Computed values

With DFT-PBEsol, we obtain for ZrRuCoGa (F-43m) a formation energy of -0.52 eV/atom. Calculations on HfVC (Pmn2_1) with DFT-r2SCAN yield a formation energy of -0.57 eV/atom. Calculations on ZrNi6Si4 (P-6m2) with DFT-HSE06 yield a formation energy of -0.71 eV/atom. Calculations on LiNa2BiCl6 (R3) with DFT-PBEsol yield a formation energy of -1.53 eV/atom. With r²SCAN+rVV10, we obtain for Ba5Sb2OTe (P4/mmm) a formation energy of -1.85 eV/atom. Calculations on CdZn4STe4 (Imm2) with AM05 (remark: doubtful: it includes the strain energy of another functional's geometry) yield a formation energy of -0.45 eV/atom. Calculations on MgRuIrGa (F-43m) with PET-OMat-S (machine-learned potential) yield a formation energy of -0.26 eV/atom. With DFT-PBEsol, we obtain for In3GaAs3Sb (R3m) a formation energy of -0.18 eV/atom. Calculations on Ru3Pd3Ge2Si (P-6) with rev-vdW-DF2 (remark: doubtful: it includes the strain energy of another functional's geometry) yield a formation energy of -0.14 eV/atom. With RPA@r²SCAN, we obtain for WC (Cmcm) (remark: doubtful: it includes the strain energy of another functional's geometry) a formation energy of 0.35 eV/atom. In the lab, WC (P-6m2) shows a formation enthalpy of -37.7 kJ/mol (298 K). Calculations on SnO2 (tin(IV) oxide) (I-4) with DFT (LDA) (remark: doubtful: it includes the strain energy of another functional's geometry) yield a formation energy of -1.51 eV/atom. When SnO2 (tetragonal, P42/mnm) is measured, the formation enthalpy is -577.63 kJ/mol (298 K). Calculations on MgCdV2O7 (C2) with DFT-r2SCAN yield a formation energy of -2.50 eV/atom. Calculations on MgRh2Al (P4/mmm) with MACE-MPA-0 (machine-learned potential) yield a formation energy of -0.85 eV/atom. With DFT-PBEsol, we obtain for PtAg2In (I-4m2) (remark: doubtful: it relaxed to a cell whose proportions differ from the given one's by over 8%) a formation energy of -0.19 eV/atom. Calculations on CaMgAu2In2 (P-3m1) with DFT-HSE06 yield a formation energy of -0.52 eV/atom. With r²SCAN-L, we obtain for SrPdAl3 (I4mm) a formation energy of -0.55 eV/atom.